DFT results

- gaseous SiMe3(O2CH), name: (formato)trimethylsilane: PBE0-D3(BJ)//ωB97X-D3(BJ) (remark: not checked against measurements) vertical IE 10.15 eV, adiabatic ionization energy 9.24 eV
- the gas-phase dissociative ionization e⁻ + SiCl2(OEt) → SiCl2⁺ + OEt + 2 e⁻: PBE0-D3(BJ)//ωB97X-D3(BJ) (remark: not checked against measurements; a structure keeps a stray imaginary mode) minimum energy thermochemically required for the reaction at 0 K 12.45 eV